The initial uptake of isopropoxodimethylaluminium after the inhibitor bis(dimethylamino)dimethylsilane (100 Pa; a layer with a one-molecule gap in each cell wherever it stays) on bare Cu(111) versus amorphous SiO2 with 4.1 OH per nm² (precursor at 10 Pa) was studied in transition-state theory on rev-vdW-DF2//r2SCAN+rVV10 (no better than guessing on published processes) (remark: this method missed its lab check on sticking probabilities; first steps on ideal surfaces, not a film's selectivity; one patch of a glass that a learned potential made; the reference surface relaxed to a lower form; the slab has a lower form; this approach missed its lab check on selectivity; uptake on Cu(111) may be too high; uptake on SiO2 may be too high), where its log10 of the uptake rate ratio of Cu(111) to SiO<sub>2</sub> at 150 °C equals 0.1.